Computed values

HSE06+BSE gives CsRbAu2H6 (space group I-4m2) a binding energy E_b of the lowest-energy direct exciton of 0.518 eV, a lowest bright exciton energy of 3.007 eV and a n_BSE(589 nm) of 2.588.